Calculations on the recoil ejection of Cl from the surface of Si(100)-(2×1), with one H on each dimer atom, then modified (H replaced by Cl: 0.8 per nm²) (kick along the outward normal to the Cl atom, which has 1 Cl-Si bond to the surface and is outermost, 1.18 nm² cell at 0 K) with r2SCAN+rVV10 on r2SCAN geometries (remark: the same calculation in r2SCAN missed its lab check on differences between elements' cohesive energies) yield a neutral Cl removal energy at frozen geometry of 4.23 eV.

With PBEsol on r2SCAN geometries, we obtain for the recoil ejection of GeH2 from the surface of (100) face of Si₀.₅Ge₀.₅, 2×1 reconstructed and covered with one hydrogen per dimer atom, after gaining 2.4 HF units per square nanometer (kick along the outward normal to the group GeH2 as a whole, which has 1 Ge-Si and 1 Ge-Ge bonds to the surface and whose Ge lies 2.98 Å below the highest atom, 1.22 nm² cell at 0 K) (remark: not checked against measurements) an E_removal (neutral GeH₂ to infinite separation, unrelaxed) of 4.40 eV.

With r2SCAN meta-GGA, we obtain for the recoil ejection of N from the surface of rearranged form of bare β-Si3N4(0001) (kick 25° from the outward normal at a random open azimuth to the N atom, which has 2 N-Si bonds to the surface and is outermost, 1.50 nm² cell at 0 K) (remark: not checked against measurements) a neutral N removal energy at frozen geometry of 7.46 eV.

Calculations on the recoil ejection of SiF from the surface of α-cristobalite SiO2(101) with 4.9 F per nm² (kick along the outward normal to the group SiF as a whole, which has 3 Si-O bonds to the surface and whose Si lies 1.45 Å below the highest atom, 1.63 nm² cell at 0 K) with RPBE on r2SCAN geometries (remark: not checked against measurements) yield an E_removal (neutral SiF to infinite separation, unrelaxed) of 14.74 eV.

Calculations on the recoil ejection of O from the surface of rearranged form of bare monoclinic HfO2(001) (kick 25° from the outward normal at a random open azimuth to the O atom, which has 2 O-Hf bonds to the surface and is outermost, 1.06 nm² cell at 0 K) with HSE06 on r2SCAN geometries (remark: not checked against measurements) yield a neutral O removal energy at frozen geometry of 9.38 eV.

Calculations on the recoil ejection of O from the surface of initially bare W(110), then modified (added O: 4.7 per nm²) (kick along the outward normal to the O atom, which has 3 O-W bonds to the surface and lies 0.01 Å below the highest atom, 0.85 nm² cell at 0 K) with PBEsol on r2SCAN geometries (remark: the same calculation in r2SCAN missed its lab check on differences between elements' cohesive energies) yield a neutral O removal energy at frozen geometry of 8.01 eV.

With RPBE on r2SCAN geometries, we obtain for the recoil ejection of AlF from the surface of fluorinated α-Al2O3(1-102), with 8.2 terminal F and 8.2 bridging F per nm² (kick along the outward normal to the group AlF as a whole with ligands that it shared with its neighbours, which has 5 Al-O and 2 F-Al bonds to the surface and whose Al lies 3.19 Å below the highest atom, 1.22 nm² cell at 0 K) (remark: not checked against measurements) an E_removal (neutral AlF to infinite separation, unrelaxed) of 12.11 eV.

Calculations on the recoil ejection of N from the surface of bare TiN(100) (kick along the outward normal to the N atom, which has 5 N-Ti bonds to the surface and is outermost, 0.71 nm² cell at 0 K) with r2SCAN+rVV10 on r2SCAN geometries (remark: not checked against measurements) yield a neutral N removal energy at frozen geometry of 8.49 eV.

Calculations on the recoil ejection of Mo from the surface of H/Mo(110) at a coverage of 4.8 atoms/nm² (kick along the outward normal to the Mo atom, which has 10 Mo-Mo and 2 Mo-H bonds to the surface and lies 1.10 Å below the highest atom, 0.84 nm² cell at 0 K) with PBEsol on r2SCAN geometries (remark: the same calculation in r2SCAN missed its lab check on differences between elements' cohesive energies) yield a neutral Mo removal energy at frozen geometry of 9.16 eV.

Calculations on the recoil ejection of O from the surface of O/Ru(0001) at a coverage of 4.0 atoms/nm² (topmost O, bonded to 3 Ru atoms of the slab, initial velocity along the outward normal, 0.76 nm² supercell, T = 0 K) with PBEsol on r2SCAN geometries (remark: the same calculation in r2SCAN missed its lab check on differences between elements' cohesive energies) yield a neutral O removal energy at frozen geometry of 6.84 eV.

Calculations on the recoil ejection of S from the surface of MoS₂ monolayer (kick 50° from the outward normal at a random open azimuth to the S atom, which has 3 S-Mo bonds to the surface and is outermost, 1.40 nm² cell at 0 K) with RPBE on r2SCAN geometries (remark: not checked against measurements) yield a neutral S removal energy at frozen geometry of 5.38 eV.

Calculations on the recoil ejection of C from the surface of bare WC(0001), ending in W (carbon at a depth of 1.35 Å from the slab's highest atom, attached through 6 C–W bonds, recoiling perpendicularly outward, 0 K, 0.88 nm² cell) with r2SCAN meta-GGA (remark: not checked against measurements; r2SCAN probably overstates the slab's magnetism) yield a neutral C removal energy at frozen geometry of 10.48 eV.